* Si segregated to the coincidence interface between Rh(111) and TiN(001), substituting on the most open Rh site, one solute atom per 1.00 nm², matched at 16:11 surface cells, rotated by 4.3°, TiN strained by 2.4% and -0.8%: r²SCAN (remark: not checked against measurements; an idealized interface, with no sites tried inside the TiN) segregation energy from a substitutional site in bulk Rh (negative if bound) 0.00 eV
* Mg solute at the Rh(111)∥bcc-Ta(110) CSL interface, substituting on the most open Rh site, one solute atom per 0.75 nm², matched at 6:5 surface cells, rotated by 19.5°, Ta strained by -0.4% and -2.4%: r²SCAN (remark: not checked against measurements; an idealized interface, with no sites tried inside the Ta) segregation energy from a substitutional site in bulk Rh (negative if bound) 0.85 eV
* Pd impurity at the Σ5 (210)[001] symmetric tilt grain boundary in face-centered cubic Rh, substituting for Rh 3.7 Å from the boundary plane, one solute atom per 0.81 nm²: r²SCAN (remark: this method missed its lab check) segregation energy from a substitutional site in bulk Rh (negative if bound) -0.06 eV
* Mo at the coincidence interface of Rh(111) with Si-terminated 3C-SiC(111), one solute atom per 0.75 nm², matched at 4:3 surface cells, rotated by 30°, SiC strained by 0.7% and 0.7%: PBEsol (remark: not checked against measurements; an idealized interface, with no sites tried inside the SiC) segregation energy from a substitutional site in bulk Rh (negative if bound) (most stable site) -0.08 eV
* Al-segregated Rh(111)/Ti(0001) coincidence interface, substituting on the most open Rh site, one solute atom per 1.00 nm², matched at 16:13 surface cells, rotated by 13.9°, Ti strained by 1.6% and 1.6%: r²SCAN (remark: not checked against measurements; an idealized interface, with no sites tried inside the Ti) segregation energy from a substitutional site in bulk Rh (negative if bound) 0.93 eV